r2SCAN gives Mo-site P in amorphous Mo2C (mean of the per-site values) (remark: not checked against measurements; a learned potential made the glass; some hops end in hardly any well; some hops differ from the host atom's; sites were chosen for an easy hop of the host's atom) a vacancy-assisted diffusion activation energy measured from the Mo self-diffusion value (difference of migration barriers, less the binding to the vacancy) of 0.62 eV.